compound  symmetry  functional  shortest distance from Mo to its first shell of neighbours [Å]  longest distance from Mo to its first shell of neighbours [Å]
MoS2Se2W  Pm, No. 6  PBE+D3(BJ)  2.395  2.523